Calculated properties

| Formula | Symmetry | Theory | Result |
|---|---|---|---|
| trigonal CrLaO6Re | P-31c | r²SCAN+U | nearest-neighbour Re–O distance 1.92 angstrom; nearest-neighbour Cr–O distance 1.97 angstrom; nearest-neighbour La–O distance 2.45 angstrom |
| tetragonal F6LiPdZn | P42nm | r2SCAN meta-GGA | nearest-neighbour Pd–F distance 1.94 angstrom; nearest-neighbour Li–F distance 1.95 angstrom; nearest-neighbour Zn–F distance 1.96 angstrom |
| tetragonal Pd5Zn4Zr | P4/mmm | r2SCAN meta-GGA | nearest-neighbour Pd–Zn distance 2.62 angstrom; nearest-neighbour Zr–Pd distance 2.91 angstrom |
| rhombohedral Al4Co2NiPt | R-3m | r2SCAN meta-GGA | nearest-neighbour Co–Al distance 2.46 angstrom; nearest-neighbour Ni–Al distance 2.46 angstrom; nearest-neighbour Pt–Al distance 2.55 angstrom |
| rhombohedral Cd2GaO6Sb | R3 | r2SCAN meta-GGA | nearest-neighbour Ga–O distance 1.97 angstrom; nearest-neighbour Sb–O distance 1.98 angstrom; nearest-neighbour Cd–O distance 2.20 angstrom |
| Hf3Cu4Ga2 | C2/m | r2SCAN meta-GGA | nearest-neighbour Cu–Cu distance 2.43 angstrom; nearest-neighbour Cu–Ga distance 2.43 angstrom; nearest-neighbour Hf–Cu distance 2.69 angstrom |
| orthorhombic Cm3AsSe2 | Immm | r²SCAN+rVV10 | closest curium–arsenic separation 2.89 angstrom; closest curium–selenium separation 2.93 angstrom |
| PuBr4 | C2/c | r²SCAN+rVV10 | nearest-neighbour Pu–Br distance 2.64 angstrom |
| hexagonal MnNb4Te8 | P63/mmc | r²SCAN+rVV10 | nearest-neighbour Nb–Te distance 2.77 angstrom; nearest-neighbour Mn–Te distance 2.79 angstrom |
| tetragonal AuGe2LaPd | I-4m2 | r2SCAN meta-GGA | nearest-neighbour Ge–Ge distance 2.49 angstrom; nearest-neighbour Au–Ge distance 2.58 angstrom; nearest-neighbour Pd–Ge distance 2.58 angstrom; nearest-neighbour La–Ge distance 3.36 angstrom |
| CoInPaS3 | Cmcm | r2SCAN meta-GGA | nearest-neighbour Co–S distance 2.28 angstrom; nearest-neighbour Pa–S distance 2.68 angstrom; nearest-neighbour In–S distance 3.17 angstrom |
| tetragonal In3Pt4SbSr2 | P-4m2 | r2SCAN meta-GGA | nearest-neighbour Pt–In distance 2.66 angstrom; nearest-neighbour Pt–Sb distance 2.69 angstrom; nearest-neighbour Sr–Pt distance 3.42 angstrom |
| orthorhombic Ag2Bi2S3Se | Imm2 | r2SCAN meta-GGA | nearest-neighbour Bi–S distance 2.75 angstrom; nearest-neighbour Ag–S distance 2.78 angstrom; nearest-neighbour Ag–Se distance 2.80 angstrom |
| Li2TiV2O6 | P-1 | r²SCAN+U | nearest-neighbour Ti–O distance 1.96 angstrom; nearest-neighbour V–O distance 1.98 angstrom; nearest-neighbour Li–O distance 2.08 angstrom |
| orthorhombic Pb2S5Sb2 | Pnma | r²SCAN+rVV10 | nearest-neighbour Sb–S distance 2.41 angstrom; nearest-neighbour Pb–S distance 2.80 angstrom |
| rhombohedral Cl6LiNa2Pu | R3 | r²SCAN+U | nearest-neighbour Li–Cl distance 2.57 angstrom; nearest-neighbour Pu–Cl distance 2.71 angstrom; nearest-neighbour Na–Cl distance 2.74 angstrom |